Simulation summary

Formula & Space group & Case & Theory & Relative volume change [%] \\
\hline
N & C2/c & at 2 gigapascals & rVV10 & -20.62 \\